DFT results

DFT-r2SCAN run on rhombohedral Ba₃SbO₆ (R3̄) finished: spin wave stiffness = 518 meV Å², exchange stiffness = 1.2 pJ/m
DFT-r2SCAN run on Ac6BiO12 (R-3) finished: spin wave stiffness = 787 meV Å², exchange stiffness = 0.91 pJ/m
DFT-r2SCAN run on tetragonal RhK₂Br₂Cl₄ (I4/mmm) finished: spin wave stiffness = 542 meV Å², exchange stiffness = 0.93 pJ/m
DFT-r2SCAN run on monoclinic Ru₂AgBaO₈ (C2/m) finished: spin wave stiffness = 138 meV Å², exchange stiffness = 0.82 pJ/m